Q: What does HSE give for Tm(OH)2Cl (P21/m) (remark: 4f levels left out)?
A: The theoretical band gap is 6.27 eV.

Task: estimate the r²SCAN result for Sc3ZrSn2N2 (P3m1) (remark: metallic, and in good metals electrons carry most of the heat).
Answer: bulk over shear modulus 1.58, longitudinal sound speed 6.14 km/s, transverse sound speed 3.60 km/s, mean sound speed 3.99 km/s, Debye temperature 462 K and minimum lattice thermal conductivity 1.1 W/(m K)